Formula, Space group, Method, Largest lasting moment of a d shell in the paramagnet [μB], Largest instantaneous moment of a d shell [μB]
Ni₁₀Au₂In₃Co, No. 47, PBEsol+DMFT, 1.692, 1.930
Nb2Ir2GaSb, I-42d, PBEsol+DMFT, 0.000, 1.695